Simulation summary

Calculations on the reaction Ta((CH3)3CN)(N(CH3)2)3* → Ta(N(CH3)2)3* + (CH3)3CN* on Al-terminated Al3Ta(110) with rev-vdW-DF2 (remark: this method missed its lab check) yield an activation barrier relative to the adsorbed reactant of 1.50 eV and an E_TS − E(gas-phase reactant) of -1.07 eV.

With LAK on r2SCAN geometries, we obtain for a 3C-SiC crystal (F-43m) with 1.8×10²¹ phosphorus atoms per cubic centimeter incorporated on 3.7% of its silicon sites (periodic neutral impurities, r2SCAN lattice of the undoped host, spin-orbit coupling neglected) (remark: the same calculation in HSE06 missed its lab check) a calculated E_g(charged) − E_g(neutral) for the undoped host with as many extra electrons in jellium of -0.060 eV, a Drude effective mass of the pure host with as many conduction electrons on a homogeneous positive background of 0.385 m₀ and an unscreened plasma energy ħω_p of the undoped host at the same electron density in jellium of 2.53 eV.

With DD-PBE0 on HSE06 geometries, we obtain for N on O's site in alpha-quartz SiO2 (P3221) (charge +1, spin 1, about C1 symmetry, nucleus: O with 2 Si at 1.58 to 1.63 Å, 2.66 Å from the atom with the most spin) (remark: HSE06, which gave the structure, may spread the hole too far) a ¹⁷O isotropic hyperfine coupling constant of -3.59 MHz, a ¹⁷O dipolar hyperfine coupling T (A∥ = a_iso + 2T) of -1.93 MHz, a C_Q(¹⁷O) of -5.19 MHz and a Voronoi spin population of the atom of 0.020 electrons.

Calculations on ScSi (Cmcm) (0.2 at.% excess Sc) with RPBE + transition-state theory with r2SCAN vibrations (remark: the same calculation in r2SCAN missed its lab check on diffusion in compounds; a lower path may exist) yield an E_a(D_f.u., ∥ c, 300 °C) for net transport of whole formula units, non-tracer of 1.76 eV, a log10[D_f.u. (cm² s⁻¹)] for net mass transport, not tracer diffusion, at 100 °C, ∥ c of -27.3, a log10[D_f.u. (cm² s⁻¹)] for net mass transport, not tracer diffusion, at 300 °C, ∥ c of -19.0 and a log10[D_f.u. (cm² s⁻¹)] for net mass transport, not tracer diffusion, at 400 °C, ∥ c of -16.7.

With HSE06-D3(BJ)//r2SCAN+rVV10, we obtain for the reaction AlH* + 2 F* → AlHF2(g) at the added Al atom (originally bonded to 5 F) on α-AlF₃(011̄2) plus one AlF₃ unit (1.92 nm^2 surface supercell) (remark: not checked against measurements) an energy to desorb the etch product of 3.08 eV.

With DD-RSH-CAM, we obtain for a Pt-for-Ga substitution in zinc-blende gallium(III) arsenide (#216) (remark: spin-orbit coupling matters here, and is left out; less sure for a partly filled d or f shell) a (+/0) thermodynamic transition level above the valence band edge of 0.34 eV, a (+/0) thermodynamic transition level below the conduction band edge of 1.23 eV, a (0/−) thermodynamic transition level above the valence band edge of 0.74 eV, a (0/−) thermodynamic transition level below the conduction band edge of 0.83 eV, a (−/2−) thermodynamic transition level above the valence band edge of 1.21 eV and a (−/2−) thermodynamic transition level below the conduction band edge of 0.36 eV.

Calculations on an isolated Mo adatom on Rh(111) under 3% biaxial tensile strain with PBEsol yield a nearest Rh neighbor distance at the minimum-energy binding site of 2.28 Å, an elevation above the unadsorbed surface's outermost atom at the energetically lowest site of 1.46 Å, a Bader charge in the ground-state adsorption site of 0.73 e, an abs(μ_spin) on the adatom (Hirshfeld, lowest site) of 0.00 μ_B and an energy of the hcp hollow relative to the fcc hollow of -0.177 eV.

Calculations on a shorted capacitor of tetragonal (P4mm) BaTiO3 (001) between Rh(001) electrodes (17 cation planes thick, ending in BaO, fcc Rh strained to fit the film, abrupt single-domain model) with TASK on r2SCAN+rVV10 geometries (remark: the same calculation in r2SCAN+rVV10 missed its lab check; includes any change in the interface's bonding) yield a change in electron Schottky barrier height on polarization reversal (P away from minus toward the electrode) of -0.36 eV.